First-principles data

With WC, we obtain for Al in Fm-3m a DOS near EF (about ±0.2 eV) of 0.411 states/eV per atom and an average vF of 14.51 10⁵ m/s.

Calculations on C4GePb5 in R3m (pressure: 1.5 GPa) with PBEsol yield a DOS near EF (about ±0.2 eV) of 0.192 states/eV per atom.

With PBEsol, we obtain for Al2NiTa in I4/mmm a DOS near EF (about ±0.2 eV) of 0.821 states/eV per atom and an average vF of 2.673 10⁵ m/s.

With r²SCAN+rVV10, we obtain for CN2NiTi2 in P3m1 a DOS near EF (about ±0.2 eV) of 0.491 states/eV per atom.

Calculations on BiInOTe in P4/nmm with PBEsol yield a DOS near EF (about ±0.2 eV) of 0.409 states/eV per atom.

With WC, we obtain for MoTaW6 in P2/m a DOS near EF (about ±0.2 eV) of 0.430 states/eV per atom.

With PBEsol, we obtain for AgInBi in Imm2 (on the lattice of AgInSn) a DOS near EF (about ±0.2 eV) of 0.461 states/eV per atom, an average vF of 9.211 10⁵ m/s, a ħω_p (directional average) of 8.154 eV and a ρ × λ (directional average) of 9.037 10⁻¹⁶ Ω m².

Calculations on Co6NbW in P-6m2 ((0001) plane strained biaxially by +2.4%) with PBEsol yield a DOS near EF (about ±0.2 eV) of 0.993 states/eV per atom, a strain energy of 21.28 meV/atom and a ⟨σ∥⟩ (tension positive) of 12.25 GPa.